First-principles data

| Formula | Symmetry | Functional | Rigidity modulus [GPa] | E-modulus [GPa] |
|---|---|---|---|---|
| In1 S6 Sm3 | Cmc21 | r2SCAN meta-GGA | 30 | 77 |
| Al1 In1 O2 | R-3m | r2SCAN+rVV10 | 103 | 258 |
| F2 O1 Pb2 | P42/nmc | r2SCAN+rVV10 | 20 | 51 |
| NiPd2Te2 | Ibam | r2SCAN meta-GGA | 27 | 75 |
| In2Ta2NbS6 | R32 | r2SCAN+rVV10 | 31 | 74 |
| Ca2 Ge1 O4 | Imma | r2SCAN+rVV10 | 61 | 158 |
| Fe3 Ni6 Zn1 | P21/m | r2SCAN meta-GGA | 84 | 220 |
| Ac3VN5 | I4/mcm | r2SCAN meta-GGA | 58 | 150 |